First-principles data

| crystal | case | theory | remark | ΔH_soln (at solute saturation) [eV] | volume difference relative to the pure host [Å³ per solute atom] |
|---|---|---|---|---|---|
| hafnium indium carbide MAX phase | Mg in dilute solid solution | r2SCAN | it replaces In | 0.12 | 2.3 |